Simulation summary

OH-terminated α-cristobalite SiO2(101) with 4.9 single Si-OH groups per nm², band of the O-H stretch of weakly hydrogen-bonded OH bonded to Hf (one mode per cell) at the reacting site after the step O-Hf(C5H5)(NMe2)(OH)* + H2O → O-Hf(C5H5)(OH)2* + HNMe2 (earlier: HfCp(NMe2)3 binds at O-H and loses NMe2 as HNMe2, then H2O replaces the grafted group's NMe2 with OH, releasing HNMe2), 1.6 nm² surface cell | r²SCAN+rVV10 (remark: not checked against measurements; the product may have lower forms) | infrared intensity per cell for polarization perpendicular to the surface: 25 km/mol
amorphous GaZnO_x (Ga/Zn = 1/1), Ga atom (neighbours O at 1.82, 1.87 and 1.92 Å; H at 1.54 Å; nearest metal Zn at 2.96 Å; 1.54 Å from the defect) at an O vacancy holding one H (charge -1; as H on metal; the missing O was bonded to 2 Ga and 1 Zn; nearest metals Zn at 1.7 Å, Ga at 1.7 Å, Ga at 2.1 Å, Zn at 3.4 Å and Ga at 3.5 Å) | r2SCAN meta-GGA (remark: not checked against measurements; a learned potential made the glass; metals trap two of the electrons; without the cell's charged background, about 0.2 eV higher per unit of positive charge; with the core hole its sign may differ) | initial-state contribution to the Ga 1s binding energy shift from the average over Ga atoms in the defect-free film: -0.12 eV | initial-state Ga 1s core-level binding energy shift relative to the same atom in the defect-free structure: -0.05 eV
α-Al2O3 (R-3c), Mn on Al's site, charge +1, spin 3/2, about C3 symmetry, nucleus: Al with 6 O at 1.85 to 1.97 Å, 3.49 Å from the atom with the most spin, mean of 3 alike | HSE06 hybrid DFT (remark: the isotropic part lacks core polarization) | isotropic hyperfine parameter a for ²⁷Al: 0.95 MHz | ²⁷Al dipolar hyperfine coupling b (A_∥ = a_iso + 2b): 0.52 MHz
gas-phase dissociative ionization e⁻ + La(SMe)3 → La(SMe)2⁺ + SMe + 2 e⁻ | CCSD(T)//ωB97X-D3(BJ) (remark: not checked against measurements) | E_th (thermochemical, 0 K): 9.11 eV
near-interface Si vacancy in SiO2/Si(111), 4.9 Å on the Si side of interface 1, site bonded to 4 Si atoms | HSE06 hybrid DFT (remark: one site in one model) | total spin moment in charge state +2: 0.00 μB | smallest Si-Si interatomic distance across the vacant site (charge state +2): 3.16 angstrom
amorphous In-Ga-Zn oxide (In:Ga:Zn = 3:2:1), O atom (bonded to 3 In and 1 Ga at 1.91 to 2.29 Å), defect-free, quenched sample 7 | r²SCAN with semicore states (remark: such values missed their lab check; a learned potential made the glass) | oxygen-17 quadrupolar coupling C_Q: 3.11 MHz
gas-phase ligand-exchange reaction SiH(CH3)3 + GeH4 → SiH2(CH3)2 + GeH3CH3 | ωB97M-V//ωB97X-D3(BJ) (remark: not checked against measurements) | Δ‡H at 298 K (singlet PES, referenced to separated reactants): 324.6 kJ mol⁻¹
HfSiO4 (I41/amd), Er_Hf center, under the most favourable growth conditions for the dopant, Δμ_Er = -8.44 eV and Δμ_Hf = -9.45 eV relative to the elemental phases | r²SCAN with HSE06 band edges + a polaron self-interaction correction (remark: the guest's 4f shell is frozen; not checked against measurements) | defect formation energy ΔH_D,q (q = 0, E_F = E_V): 2.10 eV